Calculated properties

crystal & space group & case & method & remark & result \\
\hline
Co3Ni & Pmmn & (001) surface, 12.8 Å film & PBEsol & - & magnetic moment 1.42 Bohr magnetons per atom \\
C1 Ge5 Si6 & Pm & neutral C self-interstitial (C$_{i}$), 24-atom supercell, elemental reference states & rev-vdW-DF2 & - & E$_{form}$ 0.81 eV \\
BaCaCdAsBi & Cmc21 & (110) surface, 8.9 Å film & PBEsol & - & theoretical E$_g$^dir 0.726 eV \\
indium selenide (In$_3$Se$_2$) & Fdd2 & (100) surface, slab thickness = 9.1 Å & HSE06 & - & WF 4.37 eV \\
barium gallium iron selenide (Ba$_8$GaFe$_3$Se$_4$) & Cm & - & r²SCAN & - & heat of formation -1.01 eV per atom \\
(11-20)-oriented Al6Cu2CoRh surface & P3m1 & 6.1 Å film & PBEsol & - & WF 4.69 eV \\
TaNbMo$_2$ intermetallic & Cmm2 & (010) surface, slab thickness = 4.6 Å & HSE12 & - & density of electronic states g(E) within roughly 0.2 eV on either side of the Fermi level 0.714 states/eV per atom \\
Cd7 Mg1 S1 Se7 & P3m1 & Ga replacing Cd (Ga$_{Cd}$) (site 6 of 7), 1 in every 21 substituted & r²SCAN & doubtful: the k-mesh, or the interpolation on it, may be too coarse & mean dopant-site bond length (CN = 4) 2.542 Å \\
V2O5 & P21/c & N substituting for O (site 3 of 3), 10% N & LDA & - & total spin magnetic moment of the cell 1 μ_B; largest local spin magnetic moment μ$_{spin}$ 0.467 μ_B \\
BaYBi intermetallic & I4/mmm & - & r²SCAN & - & volume 37.9 Å^3/atom \\
Cd2 S1 Se1 & P-4m2 & neutral missing Se atom (v$_{Se}$), 32-atom host supercell & HSE06 & - & theoretical largest E$_g$ near the Fermi energy 1.764 eV; theoretical E$_{gap}$ (HOMO-LUMO) 1.764 eV \\
Cl1 I2 Zr1 & Amm2 & Te replacing I (Te$_{I}$) (site 2 of 3), 1 in every 16 substituted & r²SCAN+D3(BJ) & - & substitutional energy 0.60 eV \\
rubidium barium bromide (RbBaBr$_3$) & Pmmn & - & PBEsol & doubtful & hole effective mass (harmonic mean over directions) 2.506 m0 \\
mercury zinc telluride (HgZn$_2$Te$_3$) & Cm & - & r²SCAN & - & length of lattice vector a 7.677 Å; b 13.26 Å; cell parameter along the c axis 4.417 Å \\
BaAuO2 & R-3m & (11-20) surface, 6.3 Å film & PBEsol & - & density of electronic states g(E) within roughly 0.2 eV on either side of the Fermi level 1.632 states/eV per atom \\
Cd2 Cs1 K1 Li2 O4 & Cm & - & r²SCAN & - & bulk modulus K 51 GPa \\
Hf$_6$MoAl intermetallic & I4/mmm & - & HSEsol & - & density of electronic states g(E) within roughly 0.2 eV on either side of the Fermi level 0.583 states/eV per atom \\
IrCo$_2$Pt intermetallic & R-3m & (11-20) surface, slab thickness = 7.9 Å & PBEsol & - & magnetic moment 1.07 Bohr magnetons per atom \\
hafnium niobium carbide (HfNb$_4$C$_3$) & P6$_3$/mmc & Zr replacing Hf (Zr$_{Hf}$), Zr doping level: 16.7% & r²SCAN+D3(BJ)-ATM & - & density of electronic states g(E) within roughly 0.4 eV on either side of the Fermi level 0.526 states/eV per atom \\
barium gold silicide (BaAu$_3$Si) & I4mm & neutral C interstitial (C$_{i}$), 25-atom supercell, elemental reference states & r²SCAN+SOC & doubtful: it includes the strain energy of another functional's geometry & E$_{form}$ 4.30 eV \\
Zr$_2$AuAl$_2$ intermetallic & P4/mbm & (100) surface, slab thickness = 13.1 Å & HSE06 & - & theoretical E$_{gap}$ 0.00 eV \\
platinum palladium silicide (PtPdSi$_2$) & Pmc2$_1$ & - & PET-MAD-S 1.6 (machine-learned potential) & - & bulk modulus K 160 GPa \\
monoclinic barium orthotitanate & - & Gd replacing Ti (Gd$_{Ti}$), 1 in every 4 substituted & PBEsol & - & mean dopant-site bond length (CN = 4) 2.187 Å; relative change in volume per atom 0.949 % \\
MgAg2SnSe4 & I-4 & Ga substituting for Sn, 1 in 4 & HSE06 & doubtful: it includes the strain energy of another functional's geometry & substitutional energy 0.45 eV \\
ZrNi$_2$Cu intermetallic & I4/mmm & - & HSE06 & - & density of electronic states g(E) within roughly 0.2 eV on either side of the Fermi level 0.320 states/eV per atom; ⟨v$_F$⟩ 5.836 10⁵ m/s \\
ZrMoAl$_6$ intermetallic & P4/mmm & Hf replacing Zr (Hf$_{Zr}$), 1 in every 4 substituted & r²SCAN & - & density of electronic states g(E) within roughly 0.4 eV on either side of the Fermi level 0.328 states/eV per atom \\
AgCdGaTe2Se & Cc & - & HSE06 & - & volume 30.3 Å^3/atom \\
hafnium silicate & I4$_1$/amd & Zn replacing Si (Zn$_{Si}$), 1 in every 8 substituted & rMS-RPBEl & - & total spin magnetic moment of the cell 2 μ_B; largest local spin magnetic moment μ$_{spin}$ 0.296 μ_B \\
rubidium lithium arsenide (Rb$_2$LiAs) & Cmcm & (010) surface, slab thickness = 20.5 Å & HSE06 & doubtful: the run may have ended in a false, metastable or unconverged electronic or spin state & theoretical E$_{gap}$ 0.72 eV \\
niobium gallium carbide MAX phase & P6$_3$/mmc & (11-20) surface, slab thickness = 6.2 Å & PET-MAD-S 1.6 (machine-learned potential) & - & E$_{surf}$ 2.50 J/m2 \\
hafnium disulfide & R-3m & two-dimensional crystal, number of layers: 2 & r²SCAN+D3(BJ) & - & electron affinity (EA) 5.18 eV \\
hafnium titanium molybdenum nitride (HfTiMo$_2$N$_2$) & Pm & neutral B interstitial (B$_{i}$), 24-atom host supercell & r²SCAN & - & largest atomic shift in the host crystal 0.151 Å \\